First-principles data

C9H27Ge4 (space group R-3, No. 148) / HSE06 / calculated band gap Eg 5.13 eV
CsLiSiAs2 (space group Cmme, No. 67) / r²SCAN + SOC / Eg (r2SCAN+SOC) 1.15 eV
C8H6ClNO2 (space group P2_12_12_1, No. 19) / r²SCAN+rVV10 / H–N nearest-neighbor distance 1.03 angstrom / C–H nearest-neighbor distance 1.08 angstrom / C–O nearest-neighbor distance 1.24 angstrom / shortest C–C bond length 1.39 angstrom / C–Cl nearest-neighbor distance 1.74 angstrom
La2CuAu3Si4 (space group P-4m2, No. 115) / r²SCAN / formation energy from the elements -0.63 eV atom⁻¹
Ca2RhIrO6 (space group C2/m) / r²SCAN / on-site magnetic moment m_Rh 0.35 μB / on-site magnetic moment m_Ir 0.57 μB
Rb2NaUS4 (space group P2/m, No. 10) / r²SCAN+rVV10 / absolute local spin moment on U including SOC 1.07 μB
Y3Sc7 (space group C2/m, No. 12) / r²SCAN / d ln M/d ln V 0.62 / modulus of hydrostatic compression 47.6 GPa
Cu3Co4O12 (space group Im-3) / r²SCAN+U / atomic volume 9.1 A^3/atom
Ca2ZrMoO6 (space group P-1, No. 2) / r²SCAN+U / linear pressure coefficient of Eg -4.0 meV/GPa / calculated bandgap volume deformation potential αV 0.68 eV / calculated V(∂Eg^dir/∂V) 0.43 eV / d ln M/d ln V 0.23 / modulus of hydrostatic compression 171 GPa
LiLaO2 (space group P2_1/c, No. 14) / r²SCAN / energy offset between the first and second valence bands 0.00 eV
Ca4In3Ge (space group P4/mmm) / r²SCAN / atomic volume 27.1 A^3/atom
AlV4Te8 (space group F-43m, No. 216) / r²SCAN+rVV10 / average electron effective mass 14.00 mₑ
AgCdInS3 (space group Cm, No. 8) / r²SCAN+rVV10 / linear pressure coefficient of Eg 29.1 meV/GPa / calculated bandgap volume deformation potential αV -1.80 eV / calculated V(∂Eg^dir/∂V) -1.69 eV / modulus of hydrostatic compression 61.9 GPa
TaZn8 (space group I4/mmm, No. 139) / r²SCAN / shortest Zn–Zn bond length 2.62 angstrom / Ta–Zn nearest-neighbor distance 2.77 angstrom
TiMo5 (space group C2/m) / r²SCAN / color coordinate L* 81 / CIELAB a* (+ red, − green) 0.00 / b* value -1 / CIELAB chroma C* 1
CaMnCoGe2 (space group I-4m2, No. 119) / r²SCAN / wavelength of the dip in reflectivity 470 nm / dip reflectance 43 %
LaPt4Au (space group F-43m, No. 216) / r²SCAN / elastic stiffness constant C11 246 GPa / elastic stiffness constant C12 141 GPa / elastic stiffness constant C44 76.7 GPa
Au2ZnIn (space group P2_1/m, No. 11) / r²SCAN / Au–Zn nearest-neighbor distance 2.65 angstrom / Au–In nearest-neighbor distance 2.80 angstrom
Sc5ZnAl4 (space group P4/mmm, No. 123) / r²SCAN / ħω_p 3.15 eV / RMS Fermi velocity 4.09 ×10⁵ m/s / ρ·λ 21.7 ×10⁻¹⁶ Ω m² / plasma frequency along the direction where it is lowest 2.08 eV / maximum plasma frequency 3.56 eV / resistivity–mean free path product along the best axis 16.9 ×10⁻¹⁶ Ω m²
NbRu6Al5 (space group Cmmm, No. 65) / r²SCAN / main component Vzz of the EFG tensor at Nb 0.27 ×10²¹ V/m² / asymmetry parameter η of the Nb EFG tensor 0.88 / unsigned quadrupole coupling constant (QCC) of Nb 2.08 MHz / maximum niobium nuclear quadrupole resonance (NQR) frequency 0.324 MHz
Ni3Pt2B2 (space group C2/m, No. 12) / r²SCAN / atomic volume 10.5 A^3/atom
ZnIn2Te4 (space group I-42m, No. 121) / r²SCAN+rVV10 / elastic stiffness constant C11 46.1 GPa / elastic stiffness constant C12 24.9 GPa / elastic stiffness constant C13 25.4 GPa / elastic stiffness constant C33 47.0 GPa / elastic stiffness constant C44 24.4 GPa / elastic stiffness constant C66 24.8 GPa
Tm5V2O12 (space group C2/m, No. 12) / r²SCAN+U shifted to the HSE06 gap / direct absorption onset at α = 10 μm⁻¹ 1.97 eV / limiting efficiency of a 0.5-micrometre-thick solar cell based on the direct absorption spectrum 10.9 %
Cu6Hg3Sb4S12 (space group R3, No. 146) / r²SCAN / elastic stiffness constant C15 -5.6 GPa
ThAu2Si2 (space group I4/mmm, No. 139) / r²SCAN / imaginary part of the interband dielectric function at 3 eV 17 / imaginary part of the interband dielectric function at 5 eV 9.3
La3MgAl8 (space group R3m, No. 160) / r²SCAN / calculated band gap Eg 0.00 eV
Mg2Pd3Bi2 (space group R3m, No. 160) / r²SCAN / density of states at the Fermi level 0.37 per eV per atom
Eu4OI6 (space group P6_3mc, No. 186), europium-151 Mössbauer spectra / r²SCAN+rVV10 / average isomer shift relative to EuF3 -13.6 mm/s
CaCu2AgAs2 (space group P-3m1, No. 164) / r²SCAN / ħω_p 3.46 eV / RMS Fermi velocity 4.12 ×10⁵ m/s / ρ·λ 19.0 ×10⁻¹⁶ Ω m² / plasma frequency along the direction where it is lowest 2.06 eV / maximum plasma frequency 3.98 eV / resistivity–mean free path product along the best axis 15.4 ×10⁻¹⁶ Ω m²
CoFeF5 (space group Immm, No. 71) / HSE06 / calculated smallest direct gap 3.62 eV
SrCa2Sn3Te6 (space group C2/m, No. 12) / r²SCAN+rVV10 shifted to the HSE06 gap / calculated absorption onset relative to the band gap 0.27 eV / direct absorption onset at α = 10 μm⁻¹ 2.18 eV / direct optical absorption coefficient α at λ = 589 nm 7.3 per μm / limiting efficiency of a 0.5-micrometre-thick solar cell based on the direct absorption spectrum 23.8 %
Mg2RhPt (space group Fm-3m) / r²SCAN / mean Bader basin volume V_Bader of Mg 5.0 Å³ / mean Bader basin volume V_Bader of Rh 22.8 Å³ / mean Bader basin volume V_Bader of Pt 27.0 Å³